DFT results

When gaseous RhF5I is calculated with r2SCAN-D4//ωB97X-D3(BJ) (remark: spin-contaminated; a ground state's spin is unsure), the energy of the quartet relative to the doublet is -15.2 kJ/mol.
We ran r2SCAN-D4//PBE0-D3(BJ) on gaseous Co(iPrCp)2 (remark: a ground state's spin is unsure) and found that its energy of the quartet relative to the doublet is 62.9 kJ/mol.
We ran PW6B95-D3(BJ)//ωB97X-D3(BJ) on gaseous CoCp2 and found that its energy of the quartet relative to the doublet is 14.9 kJ/mol.